Calculated properties

alpha-quartz silica, vacancy–P defect pair (V_{O}–P_{Si}), charge 0, spin 1/2, about C1 symmetry, nucleus: O with 1 P at 1.60 Å and 1 Si at 1.63 Å, 3.43 Å from the atom with the most spin / HSE / smallest-magnitude principal value of the ¹⁷O hyperfine tensor: -3.47 MHz / intermediate-magnitude principal value of the ¹⁷O hyperfine tensor: 6.29 MHz / oxygen-17 hyperfine interaction tensor eigenvalue farthest from zero: 8.04 MHz / core-polarization contribution to the ¹⁷O isotropic hyperfine coupling constant: 1.83 MHz
monoclinic hafnia (space group P21/c, no. 14), O–O defect pair (O_{i}–O_{i}), charge +1, spin 1/2, about C1 symmetry, nucleus: O with 1 O at 1.46 Å and 3 Hf at 2.17 to 2.29 Å, part of the defect, 4.71 Å from the atom with the most spin / HSE / smallest-magnitude principal value of the ¹⁷O hyperfine tensor: -0.06 MHz / intermediate-magnitude principal value of the ¹⁷O hyperfine tensor: 0.12 MHz / oxygen-17 hyperfine interaction tensor eigenvalue farthest from zero: 0.19 MHz / core-polarization contribution to the ¹⁷O isotropic hyperfine coupling constant: -0.03 MHz